Simulation summary

crystal, symmetry, functional, formation energy from the elements [eV/atom], expt.
Na2ZnSi5, I-42d, r²SCAN+rVV10, -0.04, -
W3TeS5, P31m, r2SCAN, -0.74, -
Na2CuSbSe4, I-4, HSE06, -0.63, -
Bi2SeS2, Pnma, vdW-DF-cx, -0.41, -
Cr2GeN, Cmcm, r2SCAN, -0.35, -
Ba3Cu2ScInO5Te2, Cmcm, HSE06, -2.10, -
CaAu8Al4, I4/mmm, r2SCAN, -0.48, -
Pb3Zr2TiO12 (lead zirconium titanium oxide), P2/c, r²SCAN+rVV10, -2.32, -
MgAlV4O8, F-43m, r2SCAN, -2.78, -
Sr4BeSb2Te2, P42/mmc, r²SCAN+rVV10, -1.39, -
BaHfSe3 (barium hafnium selenide), Cmcm, r²SCAN+rVV10, -1.91, -
NbGeAs, P4/nmm, r2SCAN, -0.51, -
In8SeS5Cl6, P31m, r²SCAN+rVV10, -0.99, -
Ti7Ir6Pt3N3, Pm-3m, r2SCAN, -0.98, -
Ni3Ga2GeSi3, P3m1, r2SCAN, -0.30, -
Th3PaC4 (thorium protactinium carbide), C2/m, r²SCAN+rVV10, -0.47, -
NaCa6GdF16 (sodium calcium gadolinium fluoride), P-6m2, PBE0, -3.83, -
GaRhTeO6, P42nm, r2SCAN, -1.34, -
HfHgB (hafnium mercury boride), P-3m1, r2SCAN, -0.58, -
wurtzite-stannite Cu2CdSiS4, -, r2SCAN, -0.64, -
NaCl-type GdTe, -, r2SCAN, -1.56, -
Hf3Zr3Os4Hg3 intermetallic, I4mm, r2SCAN, -0.52, -
Ca8VMo7O32, P-4, r²SCAN+U, -2.64, -
Cu3AsTe4, Pmn21, r2SCAN, -0.06, -
KPd8Se4Br8, P-4m2, r2SCAN, -0.54, -
Na2MoO4 (sodium molybdenum oxide), Pnma, r²SCAN+rVV10, -2.22, Na2MoO4 (Fd-3m): formation enthalpy = -1467.7 kJ/mol
TaNi5Te2 (tantalum nickel telluride), I4/mmm, r²SCAN+rVV10, -0.19, -
Ta2Mo16H3Te24, P-1, r2SCAN, -0.30, -
delta-CaTeO3, -, r²SCAN+rVV10, -2.13, CaTeO3 (phase not stated): formation enthalpy = -1123 kJ/mol
Ta10C9 (tantalum carbide), C2/m, r2SCAN, -0.69, "TaC0.90 (alloy, γ, Fm-3m): formation enthalpy = -132.8 kJ/mol (298 K)"
Zr6Pd16Ga7 intermetallic, Fm-3m, r2SCAN, -0.77, -
AuBr (gold bromide), P3221, HSE06+D3, 0.03, "AuBr (phase not stated): formation enthalpy = -3.4 kcal/mol, or -0.0737 eV/atom (298 K)"